| compound | space group | case | functional | result | observed |
|---|---|---|---|---|---|
| Cl7 Tl1 Y2 | P1, #1 | - | HSE06 | volume 30.5 Å³/atom | - |
| cubic perovskite CsCaBr3 | Pm-3m | - | r²SCAN0 | calculated least direct gap 7.00 eV; density 3.70 g/cm³; energy above competing phases -10 meV/atom | CsCaBr3 (Pm-3m): density 3.72 g/cm³ (Eu2+-doped) |
| As2 Rb2 Sn1 | Ibam, #72 | - | HSE06 | calculated least direct gap 1.76 eV; density 3.94 g/cm³ | - |
| As3 Ca3 In1 | Pnma, #62 | start: r²SCAN | G₀W₀@r²SCAN | least direct gap by G0W0 from r2SCAN 1.62 eV; excess of the least direct gap over the band gap by G0W0 from r2SCAN 0.00 eV | - |
| Cl9 Na2 Ta3 | C2/m, #12 | - | HSE06 | calculated band gap 1.79 eV | - |
| periclase (MgO) | - | - | diffusion Monte Carlo on cohesion (with LDA's fixed nodes, against r²SCAN) | correction by diffusion Monte Carlo to the cohesive energy -0.12 eV per atom | - |
| F5 K1 Pd2 | Imma, #74 | - | r2SCAN | energy of formation -1.85 eV/atom | - |
| Cd1 Cs1 Cu3 F12 | R-3m, #166 | - | HSE06 | largest atomic moment 1.30 μB; magnetisation 0.00 T; lead of parallel spins over the best other order -73 meV per magnetic atom | - |